With r²SCAN+rVV10, we obtain for Li2TlBiCl6 (R-3) a nearest-neighbour Li–Cl distance of 2.53 angstrom, a nearest-neighbour Bi–Cl distance of 2.71 angstrom and a nearest-neighbour Tl–Cl distance of 3.18 angstrom.
Calculations on Mn<sub>2</sub>(SO<sub>4</sub>)<sub>3</sub> (manganic sulfate) (R-3) with r²SCAN+U yield a nearest-neighbour S–O distance of 1.45 angstrom and a nearest-neighbour Mn–O distance of 1.89 angstrom.